First-principles data

| crystal | symmetry | theory | remark | result |
|---|---|---|---|---|
| FeGa4 | P4/mmm | PET-OMat-S (machine-learned potential) | - | shear modulus (Hill average) 12.02 GPa; Young's modulus (Hill average) 34.29 GPa; highest zone-centre vibration of the computed cell 254.4 cm⁻¹; Poisson's ratio (Hill average) 0.426 |
| PbCdSnS3 | P3m1 | PET-OMAD-S (machine-learned potential) | - | shear modulus (Hill average) 25.93 GPa; Young's modulus (Hill average) 68.37 GPa; elastic constant C11 92.52 GPa; elastic constant C12 47.28 GPa; elastic constant C13 48.01 GPa; elastic constant C33 92.61 GPa |
| FePd2 | Pnma, No. 62 | EAM (force field) | - | shear modulus (Hill average) 57.37 GPa; Young's modulus (Hill average) 156.6 GPa; Poisson's ratio (Hill average) 0.365; longitudinal speed of sound in a polycrystal 4.995 km/s; transverse speed of sound in a polycrystal 2.305 km/s; elastic Debye temperature 322.5 K |
| SbAl2NAs2 | Imm2, No. 44 | SevenNet-l3i5 (machine-learned potential) | - | shear modulus (Hill average) 17.45 GPa; Young's modulus (Hill average) 48.41 GPa; Poisson's ratio (Hill average) 0.387; longitudinal speed of sound in a polycrystal 4.559 km/s; transverse speed of sound in a polycrystal 1.957 km/s; elastic Debye temperature 240.1 K |
| VSn3S4Te4 | C2, No. 5 | MACE-MPA-0 (machine-learned potential) | - | shear modulus (Hill average) 11.16 GPa; Young's modulus (Hill average) 28.97 GPa; Poisson's ratio (Hill average) 0.299; longitudinal speed of sound in a polycrystal 2.766 km/s; transverse speed of sound in a polycrystal 1.482 km/s; elastic Debye temperature 161.3 K |
| CaSn4Se5 | R-3m, No. 166 | PET-OMat-S (machine-learned potential) | - | shear modulus (Hill average) 24.50 GPa; Young's modulus (Hill average) 62.52 GPa; elastic constant C11 76.47 GPa; elastic constant C12 24.98 GPa; elastic constant C13 37.10 GPa; elastic constant C33 66.89 GPa |
| Mo2Nb2CN | P3m1, No. 156 | MACE-MPA-0 (machine-learned potential) | - | shear modulus (Hill average) 83.15 GPa; Young's modulus (Hill average) 226.4 GPa; elastic constant C11 420.2 GPa; elastic constant C12 175.4 GPa; elastic constant C13 206.0 GPa; elastic constant C33 432.2 GPa |
| CS2 | P42/mnm | PET-MAD-S 1.6+D3(BJ) (machine-learned potential) | doubtful: it relaxed to a cell whose proportions differ from the given one's by over 8% | shear modulus (Hill average) 2.83 GPa; Young's modulus (Hill average) 6.94 GPa; elastic constant C11 6.85 GPa; elastic constant C12 2.03 GPa; elastic constant C13 3.25 GPa; elastic constant C33 7.33 GPa |
| TaWNb2Si4As4 | I4mm | PET-OMat-S (machine-learned potential) | - | shear modulus (Hill average) 97.33 GPa; Young's modulus (Hill average) 242.0 GPa; elastic constant C11 329.1 GPa; elastic constant C12 43.64 GPa; elastic constant C13 96.14 GPa; elastic constant C33 282.5 GPa |
| C6Br6 | P2_1/c, No. 14 | rVV10 | - | shear modulus (Hill average) 7.94 GPa; Young's modulus (Hill average) 20.59 GPa; Poisson's ratio (Hill average) 0.297 |
| C26H17I2NO4 | P-1, No. 2 | SevenNet-l3i5+D3(BJ) (machine-learned potential) | - | shear modulus (Hill average) 2.72 GPa; Young's modulus (Hill average) 7.40 GPa; Poisson's ratio (Hill average) 0.361 |
| rhombohedral dysprosium oxide fluoride | - | MACE-MPA-0 (machine-learned potential) | - | shear modulus (Hill average) 70.88 GPa; Young's modulus (Hill average) 183.3 GPa; elastic constant C11 238.4 GPa; elastic constant C12 101.5 GPa; elastic constant C13 106.9 GPa; elastic constant C33 220.0 GPa |
| EuCu2Al | R-3m, No. 166 | SevenNet-l3i5 (machine-learned potential) | - | shear modulus (Hill average) 27.62 GPa; Young's modulus (Hill average) 71.85 GPa; elastic constant C11 120.9 GPa; elastic constant C12 52.29 GPa; elastic constant C13 34.43 GPa; elastic constant C33 77.04 GPa |
| BaCaPH | P6_3mc, No. 186 | MACE-MPA-0 (machine-learned potential) | - | shear modulus (Hill average) 20.44 GPa; Young's modulus (Hill average) 51.98 GPa; elastic constant C11 70.02 GPa; elastic constant C12 33.25 GPa; elastic constant C13 25.55 GPa; elastic constant C33 44.38 GPa |
| CeIr3B | Pm-3m, No. 221 | SevenNet-l3i5 (machine-learned potential) | - | shear modulus (Hill average) 37.62 GPa; Young's modulus (Hill average) 106.1 GPa; elastic constant C11 308.9 GPa; elastic constant C12 141.8 GPa; elastic constant C44 20.59 GPa; Poisson's ratio (Hill average) 0.410 |
| Fe6NO | R-3, No. 148 | SevenNet-l3i5 (machine-learned potential) | - | shear modulus (Hill average) 72.55 GPa; Young's modulus (Hill average) 204.7 GPa; elastic constant C11 557.4 GPa; elastic constant C12 403.4 GPa; elastic constant C13 293.2 GPa; elastic constant C33 432.1 GPa |
| HgZn3Te4 | I-42m, No. 121 | PET-OMAD-S+D3(BJ) (machine-learned potential) | - | shear modulus (Hill average) 19.27 GPa; Young's modulus (Hill average) 51.38 GPa; elastic constant C11 66.85 GPa; elastic constant C12 43.56 GPa; elastic constant C13 43.69 GPa; elastic constant C33 65.84 GPa |
| Ti2CoAl3 | P6_3/mmc, No. 194 | PET-OMat-S (machine-learned potential) | - | shear modulus (Hill average) 86.82 GPa; Young's modulus (Hill average) 211.3 GPa; elastic constant C11 227.6 GPa; elastic constant C12 57.40 GPa; elastic constant C13 80.97 GPa; elastic constant C33 227.7 GPa |
| Ta2NbW2Al4 | C2/m, No. 12 | PET-OMAD-S (machine-learned potential) | - | shear modulus (Hill average) 70.81 GPa; Young's modulus (Hill average) 185.9 GPa; Poisson's ratio (Hill average) 0.313; longitudinal speed of sound in a polycrystal 4.938 km/s; transverse speed of sound in a polycrystal 2.576 km/s; elastic Debye temperature 339.9 K |
| Tl4WO5 | I4 | PBEsol | - | shear modulus (Hill average) 22.91 GPa; Young's modulus (Hill average) 59.31 GPa; elastic constant C11 75.41 GPa; elastic constant C12 21.37 GPa; elastic constant C13 40.15 GPa |
| GdRhGa | P-62m | MACE-MPA-0 (machine-learned potential) | - | shear modulus (Hill average) 32.13 GPa; Young's modulus (Hill average) 86.26 GPa; elastic constant C11 122.6 GPa; elastic constant C12 61.82 GPa; elastic constant C13 83.13 GPa; elastic constant C33 123.7 GPa |
| NiSb2O6 (nickel(II) antimonate) | Cmmm, No. 65 | SevenNet-0 (machine-learned potential) | - | shear modulus (Hill average) 72.51 GPa; Young's modulus (Hill average) 188.0 GPa; Poisson's ratio (Hill average) 0.296; longitudinal speed of sound in a polycrystal 6.328 km/s; transverse speed of sound in a polycrystal 3.404 km/s; elastic Debye temperature 497.9 K |
| Ti2WCo6Ni3 | R3m, No. 160 | EAM (force field) | - | shear modulus (Hill average) 33.13 GPa; Young's modulus (Hill average) 92.90 GPa; elastic constant C11 208.0 GPa; elastic constant C12 174.0 GPa; elastic constant C13 94.68 GPa; elastic constant C33 282.1 GPa |
| In4AlP3Bi2 | I-4m2, No. 119 | vdW-DF2 | - | shear modulus (Hill average) 17.25 GPa; Young's modulus (Hill average) 44.66 GPa; elastic constant C11 59.25 GPa; elastic constant C12 23.81 GPa; elastic constant C13 27.22 GPa; elastic constant C33 50.85 GPa |